Calculated properties

Li₆Ta₇N₁₄ (space group R-3) / r2SCAN meta-GGA / volume per atom 10.8 Å3/atom
Ca₁₁ZrC₂₄ (space group C2/m) / r2SCANh / volume per atom 15.7 Å3/atom
Li₂NbO₃ (space group Immm) / r2SCAN+rVV10 / volume per atom 9.1 Å3/atom
Mg4ZnSe5 (space group I-4) / r2SCAN+rVV10 / volume per atom 25.3 Å3/atom
Ba₇H₁₂F₂ (space group P-6) / r2SCAN meta-GGA / volume per atom 18.2 Å3/atom
Y₁₆Sn₁₅ (space group Pmm2), treated as non-magnetic / r2SCAN meta-GGA / volume per atom 28.2 Å3/atom
KC6 (space group P63/mmc) / r2SCAN meta-GGA / volume per atom 12.1 Å3/atom
Co4Ge3Sb6Se3 (space group R-3) / r2SCAN+rVV10 / volume per atom 20.5 Å3/atom
CaAl₂P₂ (space group P6₃/mmc) / r2SCAN+rVV10 / volume per atom 21.2 Å3/atom
Sn₇Nb₁₂O₄₄ (space group P-1) / PBE0 / volume per atom 12.2 Å3/atom
CsRh₄GeSiAs (space group P4/nmm) / r2SCAN meta-GGA / volume per atom 20.6 Å3/atom
Ti₁₆B₃₁C (space group P-6m2) / r2SCAN meta-GGA / volume per atom 8.5 Å3/atom